DFT results

At the RPBE level, O impurity at the hcp Ru (10-13)[1-210] symmetric tilt GB (1.5 solute atoms per nm²) (remark: the same calculation in r2SCAN missed its lab check) shows a most negative segregation energy among the sites, from the most stable site in bulk Ru (negative = attractive) of -0.97 eV.